Within r2SCAN molecular dynamics, a recoiling B atom in boron nitride (BN) (h-BN structure, bonded to 3 N, 192-atom cell, 0 K, r2SCAN+rVV10 lattice parameters, PKA direction [0.82 0.18 -1 0.92] in four-index notation, 69° off-bond, 0.7 Å impact parameter on the B atom 4.3 Å ahead) is found to have a max. KE of any other atom (E_PKA = 24.8 eV) of 2.8 eV, a max. KE of any other atom (E_PKA = 29.7 eV) of 2.6 eV, a max. KE of any other atom (E_PKA = 32.6 eV) of 2.1 eV and a max. KE of any other atom (E_PKA = 35.7 eV) of 2.8 eV.